DFT results

crystal	space group	system	theory	remark	result
Na2HgO2	#139	-	r2SCAN+rVV10 with independent particles and HSE06's gap, where absorption reaches 1 per μm	by direct transitions alone, 0.84 eV above the indirect gap	photon energy at which the absorption coefficient reaches 1 μm⁻¹ 3.74 eV
Cu2UO2Cl4	#87	-	an independent-particle absorption spectrum (r2SCAN+D4, shifted to HSE06's gap)	by direct transitions alone, 0.03 eV above the indirect gap	photon energy at which the absorption coefficient reaches 1 μm⁻¹ 2.48 eV
antimony sulfobromide (SbSBr)	#62	-	r2SCAN+rVV10 with independent particles and r2SCAN+rVV10's gap, where absorption reaches 1 per μm	by direct transitions alone, 0.22 eV above the indirect gap	photon energy at which the absorption coefficient reaches 1 μm⁻¹ 2.18 eV
Ba3YSb2O9	#71	gap: G0W0, wavelength: 285, thickness: 500	r2SCAN with independent particles and G0W0's gap, where absorption reaches 1 per μm	by direct transitions alone, 0.24 eV above the indirect gap	photon energy at which the absorption coefficient reaches 1 μm⁻¹ 3.67 eV
rutile tin dioxide	-	-	r2SCAN with independent particles and HSE06's gap, where absorption reaches 1 per μm	0.78 eV above the gap	photon energy at which the absorption coefficient reaches 1 μm⁻¹ 3.62 eV
Na2Li2SrP2	#166	-	r2SCAN+rVV10 with independent particles and r2SCAN+rVV10's gap, where absorption reaches 1 per μm	by direct transitions alone, 0.53 eV above the indirect gap	photon energy at which the absorption coefficient reaches 1 μm⁻¹ 2.01 eV
CaSnS2	#129	-	r2SCAN with independent particles and vdW-DF3-opt2's gap, where absorption reaches 1 per μm	by direct transitions alone, 0.02 eV above the indirect gap	photon energy at which the absorption coefficient reaches 1 μm⁻¹ 0.46 eV
BaMgAs2O7	#14	gap: G0W0, wavelength: 205, thickness: 500	r2SCAN+rVV10 with independent particles and G0W0's gap, where absorption reaches 1 per μm	by direct transitions alone, 0.35 eV above the indirect gap	photon energy at which the absorption coefficient reaches 1 μm⁻¹ 7.34 eV
Al2Ti3S6Cl6	#162	-	an independent-particle absorption spectrum (r2SCAN+D4, shifted to HSE06's gap)	by direct transitions alone, 0.38 eV above the indirect gap	photon energy at which the absorption coefficient reaches 1 μm⁻¹ 1.21 eV
SrSb	#194	gap: own, wavelength: 589, thickness: 500	r2SCAN with independent particles and r2SCAN's gap, where absorption reaches 1 per μm	-	photon energy at which the absorption coefficient reaches 1 μm⁻¹ 0.52 eV
AlSbO3	R-3	-	r2SCAN+rVV10 with independent particles and G0W0's gap, where absorption reaches 1 per μm	by direct transitions alone, 0.83 eV above the indirect gap	photon energy at which the absorption coefficient reaches 1 μm⁻¹ 5.81 eV
tin tungstate (SnWO4)	#14	gap: G0W0, wavelength: 589, thickness: 500	r2SCAN with independent particles and G0W0's gap, where absorption reaches 1 per μm	-	photon energy at which the absorption coefficient reaches 1 μm⁻¹ 3.71 eV
Cs2Sr(N3)4	#63	-	r2SCAN with independent particles and HSE06's gap, where absorption reaches 1 per μm	-	photon energy at which the absorption coefficient reaches 1 μm⁻¹ 5.33 eV
monoclinic indium monoselenide	#12	-	r2SCAN+rVV10 with independent particles and r2SCAN+rVV10's gap, where absorption reaches 1 per μm	by direct transitions alone, 0.31 eV above the indirect gap	photon energy at which the absorption coefficient reaches 1 μm⁻¹ 1.58 eV
Nb3TeCl7	#164	-	r2SCAN+rVV10 with independent particles and HSE06's gap, where absorption reaches 1 per μm	-	photon energy at which the absorption coefficient reaches 1 μm⁻¹ 1.59 eV
Rb2Hg3S4	#72	-	r2SCAN+rVV10 with independent particles and HSE06's gap, where absorption reaches 1 per μm	by direct transitions alone, 0.25 eV above the indirect gap	photon energy at which the absorption coefficient reaches 1 μm⁻¹ 2.98 eV
BSeCl	#38	-	r2SCAN+rVV10 with independent particles and HSE06's gap, where absorption reaches 1 per μm	-	photon energy at which the absorption coefficient reaches 1 μm⁻¹ 2.74 eV
PtSc6Cl10	#2	-	r2SCAN+rVV10 with independent particles and HSE06's gap, where absorption reaches 1 per μm	by direct transitions alone, 0.16 eV above the indirect gap	photon energy at which the absorption coefficient reaches 1 μm⁻¹ 1.36 eV
InSCl	#160	-	r2SCAN+rVV10 with independent particles and r2SCAN+rVV10's gap, where absorption reaches 1 per μm	by direct transitions alone, 0.15 eV above the indirect gap	photon energy at which the absorption coefficient reaches 1 μm⁻¹ 2.89 eV
CaSnTe2	P4/mmm	gap: own, wavelength: 589, thickness: 500	r2SCAN+rVV10 with independent particles and r2SCAN+rVV10's gap, where absorption reaches 1 per μm	-	photon energy at which the absorption coefficient reaches 1 μm⁻¹ 0.52 eV
Ge2SCl2	#63	gap: own, wavelength: 589, thickness: 500	r2SCAN with independent particles and r2SCAN's gap, where absorption reaches 1 per μm	-	photon energy at which the absorption coefficient reaches 1 μm⁻¹ 0.73 eV
KB2PO6	#9	gap: HSE06, wavelength: 250, thickness: 500	r2SCAN+rVV10 with independent particles and HSE06's gap, where absorption reaches 1 per μm	0.64 eV above the gap	photon energy at which the absorption coefficient reaches 1 μm⁻¹ 8.16 eV
Li2SiAs2	#122	-	an independent-particle absorption spectrum (r2SCAN+rVV10, shifted to HSE06's gap)	-	photon energy at which the absorption coefficient reaches 1 μm⁻¹ 2.55 eV; electronic contribution to the relative permittivity at the independent-particle level 8.83; variation of the optical absorption onset with polarisation 0.17 eV; calculated absorption onset relative to the band gap 0.64 eV
SrTi2SnO6	#160	-	r2SCAN with independent particles and HSE06's gap, where absorption reaches 1 per μm	by direct transitions alone, 0.31 eV above the indirect gap	photon energy at which the absorption coefficient reaches 1 μm⁻¹ 2.88 eV